Calculated properties

HSE06 ΔSCF on r2SCAN+rVV10 geometries predicts that a C atom (in C2H5Zn; bonded to 3 H and C) of reacted ZnEt2 (split into C2H5Zn (on F) and C2H5 (on Al)) on AlN(0001) with 0.75 F per top-layer Al atom (coverage 1.00 × 10¹⁴ cm⁻²) (remark: not checked against measurements; the slab has an unscreened polarization field; other products may be lower) has a shift in C 1s core-electron binding energy from that of C bonded to 3 H and C in gas-phase ZnEt2 of -0.98 eV. PBEsol with a finer k-mesh on r2SCAN+rVV10 geometries predicts that a shorted capacitor of wurtzite Al0.67Sc0.33N (0001) between Ti-ended TiN(111) electrodes (8 cation planes thick, ordered alloy with zigzag chains of the rarer cation, rock-salt TiN strained to fit the film, abrupt single-domain model, polarized from bottom to top, with one added H atom in the layer of cation plane 2 from the bottom, one per 55 Å², neutral cell) (remark: not checked against measurements; the electrode is strained by up to 5.6%) has an E_f of the added H vs. H2 at 0 K (uncorrected) of 1.49 eV. r2SCAN-D4/SMD//B3LYP-D4 predicts that the aqueous cleavage of the Si-O bond of Si(OSiH3)(CH3)2-OSiH3 (a cluster model of a low-k organosilicate) by HF with HCl (3 further explicit waters, etchant at 1 mol/L, its parts already together, associative path) (remark: this method missed its lab check) has a Δ‡G at 25 °C (greatest increase from the reactants or any preceding local minimum) of 77.7 kJ mol⁻¹ and a log10 of the reaction rate per bond in 1/s from the Eyring equation at 25 °C with the preassociated etchant complex at 1 M of -0.8. HSE06-D3(BJ)//r2SCAN+rVV10 predicts that the reaction GeCl3* + H* → GeCl2* + HCl(g) (elimination from an adsorbed fragment; the group's Cl leaves with the other site's H, and its Ge atom bonds to that site) at two bonded surface atoms (Ge-GeCl3 and Ge-H) on Si(110) (rest of the surface covered with H) (periodic cell with a 1.25 nm² cross section) (remark: not checked against measurements) has a reaction energy to the separated products of 2.08 eV, a reaction energy excluding product desorption of 1.81 eV and an E_des of the gas-phase product of 0.27 eV. optB88-vdW//rev-vdW-DF2 predicts that Al(C2H5)Cl2 on the mixed aluminum/ruthenium-terminated RuAl (110) surface (remark: the same calculation in rev-vdW-DF2 missed its lab check) has an adsorption energy E_ads (negative = bound) of -2.35 eV and an E_f (vs. Al(s), CH4(g), HCl(g), H2(g)) of -3.35 eV. PBEsol ΔSCF on r2SCAN+rVV10 geometries gives a surface Si atom (bonded to 3 N, and to O of the adsorbate; 0.3 Å above the adsorbate-free surface's top heavy atom; one of 2 alike) beside reacted acetylacetone (enol) (split into C5H7O2 (on Si) and H (on N)) on clean β-Si3N4(10-10) slab (coverage 0.76 × 10¹⁴ cm⁻²) (remark: its lab check passed, but had no case like this; other products may be lower) a Si 2p3/2 binding energy (referenced to the vacuum level of the adsorbate-free surface, calibrated to one measured line) of 107.94 eV and a ΔEB(Si 2p3/2) relative to the substrate line of 0.67 eV. r2SCAN on HSE06 geometries predicts that B_Si–Cl_C in 4H-silicon carbide (P63mc) (4H polytype, charge -1, spin 1/2, on the hexagonal site of C and the quasi-cubic site of Si, about C1 symmetry, nucleus: B with 3 C at 1.65 Å, part of the defect, 3.91 Å from the atom with the most spin) (remark: in a test radical the isotropic part was over 25% off the all-electron value) has an isotropic ¹¹B hyperfine coupling constant of 1.82 MHz and a dipolar hyperfine coupling T of ¹¹B (A∥ = a_iso + 2T) of 0.37 MHz. RPBE//r2SCAN+rVV10 predicts that the etch step (*O)2SiF2 + ClF3(g) → (*O)SiF3 + *OClF2 (ClF3 breaking the Si-O back bond) on amorphous SiO2 with 4.1 F per nm² (at the Si that starts bonded to F at 1.56, F at 1.58, O at 1.60 and O at 1.61 Å, whose 1.61 Å bond breaks, 1.45 nm² cell) (remark: not checked against measurements; one patch of a glass that a learned potential made; one site of one small amorphous model; the surface is metastable, as it has a lower form) has an adsorption energy E_ads before reaction (negative = exothermic) of 0.46 eV and a ΔE (separated reactants → product) of 0.41 eV. HISS predicts that an O vacancy with added F near the interface of amorphous HfO2 on amorphous Al2O3 (0.1 Å into the amorphous Al2O3 from interface 1) (remark: one site in one model; the defect moves or rebonds away from this site; a lower structure may be missing; includes a wider rearrangement of the stack; not checked against measurements) has a reaction energy of passivation with F2 as the atomic reservoir, EF at midgap of amorphous HfO2 (negative if exothermic) of -3.37 eV and a ΔE of the reaction defect + HF → passivated defect + 1/2 H2 at EF = midgap of amorphous HfO2 (ΔE < 0 exothermic) of -0.33 eV. G0W0@ωB97X-D3(BJ)//ωB97X-D3(BJ) gives gaseous TiF3 (name: titanium trifluoride) (remark: not checked against measurements) an EB of occupied level 1 (numbered from the HOMO, degenerate levels grouped) of 9.7 eV, an EB of occupied level 2 (numbered from the HOMO, degenerate levels grouped) of 15.2 eV, an EB of occupied level 3 (numbered from the HOMO, degenerate levels grouped) of 15.5 eV, an EB of occupied level 4 (numbered from the HOMO, degenerate levels grouped) of 16.3 eV and an EB of occupied level 5 (numbered from the HOMO, degenerate levels grouped) of 36.1 eV. rev-vdW-DF2 gives atomic C adsorbed on Al/Co-terminated CoAl(110) precovered with 6.6 Al(CH3) per nm² (0.91 nm² cell) (remark: this method missed its lab check on clean surfaces) a ΔEf [CH4(g)/H2(g) reference] of 2.03 eV and a change in adsorption energy relative to the clean surface (positive = weaker binding) of 0.56 eV. hybrid DFT (HSE06) predicts that Zr_Hf–N_i in monoclinic hafnium oxide (P21/c) (charge 0, spin 1/2, about C1 symmetry, nucleus: O with 1 Zr at 2.05 Å and 2 Hf at 2.06 to 2.10 Å, 3.67 Å from the atom with the most spin) (remark: this charge is never the stable one) has a ¹⁷O HFC principal value Aii (lowest in magnitude) of -0.81 MHz, a principal component of A(¹⁷O) with the second-largest magnitude of -0.92 MHz, a ¹⁷O HFC principal value Aii (greatest in magnitude) of -5.63 MHz and a core contribution to the ¹⁷O Fermi contact term of 1.11 MHz. B2GP-PLYP-D3(BJ)//ωB97X-D3(BJ) gives gaseous Fe(CO)4(PMe3) (name: tetracarbonyl(trimethylphosphine)iron) (remark: not checked against measurements; spin-contaminated) a vertical electron detachment energy of the weakly bound anionic fragment complex of 2.62 eV. DFT (r2SCAN) predicts that Al_La–F_O in hexagonal lanthanum oxide (charge +1, at a 6-fold site of O, Cs symmetry, atom: the defect's F, with 5 La and 6 O as neighbours) has a highest single-atom vibrational wavenumber with all other atoms frozen of 263 1/cm, a second-highest vibrational wavenumber from the single-atom partial Hessian (all other atoms frozen) of 199 1/cm and an Einstein wavenumber along the softest principal axis (all other atoms fixed) of 196 1/cm. hybrid DFT (HSE06) predicts that Be on Zr's site in monoclinic ZrO2 (P21/c) (charge -1, spin 1/2, about C1 symmetry, nucleus: Be with 3 O at 1.53 to 1.57 Å and 1 Zr at 2.61 Å, part of the defect, 3.27 Å from the atom with the most spin) (remark: this charge is never the stable one) has a ⁹Be isotropic hyperfine interaction constant a of 0.12 MHz, an axial component b of the beryllium-9 hyperfine tensor (A∥ = A_iso + 2b) of -0.25 MHz, a beryllium-9 nuclear quadrupole coupling constant (NQCC) of 2.04 MHz, a quadrupole asymmetry parameter of 0.25 and a Voronoi spin population of the atom of 0.000 electrons. r2SCAN+rVV10 gives the etch reaction PbF2(s) + HCOOH(g) → PbF(HCOO)(g) + HF(g) of bulk PbF2 (Fm-3m) a ΔE_overall per atom removed of 2.28 eV. RPBE//rev-vdW-DF2 gives the reaction Ni(acac)2* → Ni(acac)* + acac* on Al-terminated NiAl(100) (acac: acetylacetonate) (remark: this method puts whole depositions too far uphill) an energy change of the surface reaction, each species adsorbed on its own of -0.91 eV. r2SCAN ΔSCF on HSE06 geometries gives a C atom (bonded to 1 H at 1.09 Å and 3 Si at 1.85 to 1.86 Å; bonded to the added H; 3.9 Å into the 4H-SiC from the interface at the Si face (0001) of 4H-SiC) at a Si vacancy with added 2 H (charge -1; spin moment 1 μB; 3.4 Å into the 4H-SiC from the interface at the Si face (0001) of 4H-SiC) in a stack of SiO2/4H-SiC (polar faces) (remark: atoms' shifts narrowly missed their lab check; one small model of the interface; the mean of any spin-split line) a ΔBE(C 1s) vs. the interior average of defect-free 4H-SiC of -0.51 eV. harmonic transition-state theory on rev-vdW-DF2 gives the dissociation of SiH3N(C(CH3)(NCH(CH3)2))(CH(CH3)2)* into SiH2N(C(CH3)(NCH(CH3)2))(CH(CH3)2)* and H* on Ni/Si-terminated NiSi(111) (remark: this method missed its lab check on barriers; a lower, chelated state may have been missed) a log10 of the forward rate constant in s⁻¹ at 200 °C of 10.8, a log10 of the forward rate constant in s⁻¹ at 300 °C of 11.1 and a log10 of the forward rate constant in s⁻¹ at 400 °C of 11.3. HISS predicts that a Ge vacancy near the interface of Al2O3 on Ge(001) (0.6 Å into the Ge from interface 1, the upper (001) face of Ge against Al2O3, at a site bonded to 2 Ge + 2 O, Fermi level at the VBM of Ge, against Ge) (remark: one site in one model; includes a wider rearrangement of the stack; not converged with the cell's size; not checked against measurements) has a defect formation energy E_f for q = -2 of 3.12 eV. r2SCAN+rVV10 predicts that a C atom (in CO; bonded to O, and to 3 Cu of the surface; one of 2 alike) of the adsorbed product of the step W(CO)5* → W(CO)4* + CO* (earlier: W(CO)6 dissociates at its bond to CO) on clean Cu(111) (coverage 1.14 × 10¹⁴ cm⁻²) (remark: the product may have lower forms) has a C–O bond length of 1.16 angstrom, a shortest adsorbate–surface C–Cu distance of 2.03 angstrom, a maximum bond length r_max(C–Cu_surf) of 2.04 angstrom and a height relative to the topmost heavy atom of the surface before adsorption of 1.5 angstrom. ωB97X-D3(BJ) predicts that an intermediate complex in the gas-phase protolytic reaction between IrF5I and HI forming IrF4I2 and HF (quartet state, no reacting bonds besides the old Ir-F and the new H-F) has a H–F separation for the bond created by the reaction of 0.97 angstrom and a H–F Mayer BO (bond made in the reaction) of 0.81. rev-vdW-DF2 predicts that the reaction (CH3)3CNH2* → CH3C(CH2)(CH3)NH2* + H* on Ru(0001) precovered with 1.3 dmpd per nm² (1.59 nm² cell, dmpd: 2,4-dimethylpentadienyl) (remark: this method missed its lab check on clean surfaces' barriers) has a barrier height from the adsorbed reactant to the transition state of 0.66 eV. ωB97M-V/SMD//B3LYP-D4 gives the breaking of the In-O bond in a cluster model of In2O3, In(OH)2(H2O)-OIn(OH)2(H2O), on reaction with F⁻ in the aqueous phase (3 additional explicit H₂O, etchant at 1 mol L⁻¹, path starting with binding of the new group at the metal center) (remark: this method missed its lab check; the metal has fewer neighbors than in many solids, so may react far more easily than its film; the metal may hold too few waters; ωB97M-V's barriers on metals are below measured ones; forms with a further bridge, which can be much lower, were left out) a Δ‡G at 25 °C (greatest increase from the reactants or any preceding local minimum) of 38.3 kJ mol⁻¹ and a log₁₀(k_TST/s⁻¹) per bond (25 °C, [etchant] = 1 M) of 6.1.